{"formula": "MgAg6Cl8", "sg": "Fm-3m", "case": "+1.6% biaxial strain in the (110) plane", "xc": "PET-OMAD-S (machine-learned potential)", "elastic strain energy [meV/atom]": 1.373, "mean in-plane stress (negative in compression) [GPa]": 0.648}
{"formula": "YBO₃ (yttrium borate)", "sg": "Pnma, #62", "case": "at 3 GPa", "xc": "HSE06", "remark": "doubtful", "calculated energy band gap [eV]": 6.63}